First-principles data

Compound  Symmetry  Case  Method  Remark  Result  experiment
SnReS₂Se₂  Pm  pressurized to 4 GPa  r2SCAN+rVV10  -  calculated VBM–CBM gap 0.0 eV  -
Nb₂MoSe₄Te₂  P3m1  -  rev-vdW-DF2  -  V/N 24 Å3/atom  -
wurtzite ZnO  -  -  LDA (VWN)  -  calculated VBM–CBM gap 0.7 eV  band gap 3.2 eV (wurtzite)
KCoC₄O₄  I-4  -  r2SCAN  -  hole conductivity effective mass (directional harmonic mean) 4.023 m_0  -
Nb₂MoO₈  Cmm2  -  WC  -  hole conductivity effective mass (directional harmonic mean) 2.253 m_0  -
Ti2Co3Al2  R3m  -  EAM (force field)  doubtful: it relaxed to a cell whose proportions differ from the given one's by over 8%  elastic stiffness coefficient c44 41.71 GPa; Poisson's ratio from the Hill-averaged bulk and shear moduli 0.322; isotropic aggregate VP 5.736 km/s; transverse sound velocity vt of the polycrystalline aggregate 2.939 km/s; Debye temperature derived from elastic moduli 401.7 K  -
ZrAuF6  Fm-3m  -  r2SCAN  doubtful  nearest-neighbor distance averaged over all atoms 2.042 Å; unit-cell parameter a 8.520 Å; avg. NN distance at the Zr site (6 neighbors) 2.013 Å  -
IrNi₄  Immm  -  TASK  -  net magnetization 0.7 μ_B/atom  -
Ta₄Nb₇  P-1  -  PBEsol  -  calculated VBM–CBM gap 0.0 eV  -
Rh₇Cd  Fm-3m  -  PET-OMat-S (machine-learned potential)  -  isotropic aggregate VP 5.502 km/s; transverse sound velocity vt of the polycrystalline aggregate 3.059 km/s; Debye temperature derived from elastic moduli 414.3 K  -
anatase-type ZrO2  I41/amd  -  HSE06  -  heat of formation -3.6 eV/atom  ZrO2 (baddeleyite, P21/c): formation enthalpy -1100.6 kJ/mol, or -3.8023 eV/atom
ordered Sc₀.₂₅Al₀.₇₅N  R3m  (11-20)-plane biaxial strain: -2.25%  PBEsol  -  V/N 11 Å3/atom  -
Fe₈S₄TeSe₃  I4mm  +1.2% strain applied along the [100] axis  r2SCAN+D3(BJ)  -  calculated VBM–CBM gap 0.0 eV  -
Sc₅Ge₃  P6₃/mcm  (0001)-plane biaxial strain: -3%  r2SCAN  doubtful  energy relative to the unstrained structure 29.80 meV per atom  -
KYCl₂Br₂  R3m  -  PBEsol  doubtful  conduction-band effective mass 2.29 m_0  -
Sr₂MgPd₄Sb₃  P-4m2  +3.6% equibiaxial strain in (100), other strain components zero  PET-MAD-S 1.6 (machine-learned potential)  -  energy relative to the unstrained structure 31.16 meV per atom; average of the two in-plane principal stresses (tension taken as positive) 5.696 GPa  -
TiMoCo₆  P-6m2  -  PBEsol  -  average DOS within approximately ±0.2 eV of the Fermi level 0.934 states/eV per atom  -
Mg₂CdZnS₄  P3m1  +2.4% equibiaxial strain in (0001), other strain components zero  HSE06  -  conduction-band effective mass 0.23 m_0  -
AgInAl₅  P4/mmm  -  HSE06  -  average DOS within approximately ±0.2 eV of the Fermi level 0.290 states/eV per atom  -
Pd₃Cu₇  C2/m  +2.4% strain applied along the [001] axis  r2SCAN+D3(BJ)  -  calculated VBM–CBM gap 0.0 eV  -
Sr₂TeI₂  P-3m1  -  MVS  -  calculated smallest valence-to-conduction band gap at the same k-point 3.957 eV  -
V₃W₃RhGa  R3  -  MGGAC  -  calculated VBM–CBM gap 0.0 eV  -
Ta₆FeBi₂  P-62m  -  PBEsol  -  V/N 18 Å3/atom  -
CaZnAsH  R-3m  -  r2SCAN  -  V/N 18 Å3/atom  -